Simulation summary

* MgRhAu₂ [I4/mmm]: DFT-r2SCAN resistivity times mean free path along worst axis 12.2 ×10⁻¹⁶ Ω m²
* Sr₃CuNb₂O₉ [C2/m]: DFT-HSE06 calculated least direct gap 4.14 eV
* Nb₄ZnSi [P4/mcc]: DFT-r2SCAN nearest neighbours (Si–Si) 2.56 Å, nearest neighbours (Zn–Zn) 2.56 Å, nearest neighbours (Nb–Si) 2.64 Å
* Ag₂Au₄In₃ [C2/m]: DFT-r2SCAN energy of formation -0.2 eV/atom